Q: What does PBEsol + non-self-consistent spin-orbit coupling on rescaled r2SCAN geometries give for a free-standing 3.22 nm thick (010) film of ZrSi2 (Cmcm) (21 atomic layers, both faces Si-terminated and cut 2.14 Å above the next Zr layer, 300 K, current along [100]) (remark: not checked against measurements)?
A: The Sharvin conductance per unit width with EF shifted by -0.2 eV is 15.5 G₀/nm, the Sharvin conductance per unit width with EF shifted by -0.1 eV is 14.8 G₀/nm, the Sharvin conductance per unit width with EF shifted by +0.1 eV is 14.8 G₀/nm and the Sharvin conductance per unit width with EF shifted by +0.2 eV is 16.2 G₀/nm.

Task: estimate the PBEsol on rescaled r2SCAN geometries result for a free-standing 1.11 nm thick (001) film of NiSi (Pnma) (16 atomic layers, both faces Si-terminated and cut 0.59 Å above the next Ni layer, with 5.9 N atoms/nm² adsorbed in an ordered layer on the top face, 300 K, current along [010]) (remark: not checked against measurements).
Answer: Sharvin conductance per unit width with EF shifted by -0.2 eV 8.92 G₀/nm, Sharvin conductance per unit width with EF shifted by -0.1 eV 8.87 G₀/nm, Sharvin conductance per unit width with EF shifted by +0.1 eV 8.61 G₀/nm and Sharvin conductance per unit width with EF shifted by +0.2 eV 7.43 G₀/nm